DFT results

- AlAuTi (space group I4mm): r2SCAN+rVV10 (remark: doubtful: it includes the strain energy of another functional's geometry) formation enthalpy -0.47 eV per atom